When a neutral Li interstitial in Ag2TcI6 (R-3) (36-atom cell, from the pure elements) is calculated with r2SCAN+SOC (remark: doubtful: it includes the strain energy of another functional's geometry), the formation energy is -1.98 eV. When a neutral Zr-site vacancy (VZr) (site 3 of 3) in rhombohedral Hf2Zr5C7 (No. 166) (42-atom host supercell, chemical potentials taken from the elemental phases) is calculated with r²SCAN, the formation energy is 9.80 eV. We ran GGA-PBEsol on a neutral Al-on-Ga antisite (site 2 of 3) in In2Ga3Al3N8 (Cm) (32-atom cell, from the pure elements) and found that its formation energy is -1.72 eV. We ran r2SCAN+D3(BJ)-ATM on neutral Al on the Ag site (AlAg) (next to 6 Ag, 1 Al and 7 Mg) in monoclinic Mg5Ag6Al (No. 12) (24-atom host supercell, chemical potentials taken from the elemental phases) and found that its formation energy is 0.68 eV. When neutral Bi on the Ag site (BiAg) in rhombohedral PtAgBi6 (No. 148) (32-atom host supercell, chemical potentials taken from the elemental phases) is calculated with GGA-PBEsol (remark: doubtful), the formation energy is 0.35 eV. When a neutral Br vacancy in KIBr2 (R-3m) (28-atom cell, from the pure elements) is calculated with r2SCAN+D3(BJ), the formation energy is 1.49 eV. We ran GGA-PBEsol on a neutral Ag interstitial in Au4Ag (I4/mmm) (25-atom cell, Ag-rich) and found that its formation energy is 3.95 eV. We ran HSE on a neutral Rb-site vacancy (VRb) (6-fold site) in monoclinic Rb4IrO4 (No. 12) (36-atom host supercell, chemical potentials taken from the elemental phases) (remark: doubtful: it includes the strain energy of another functional's geometry) and found that its formation energy is 2.31 eV.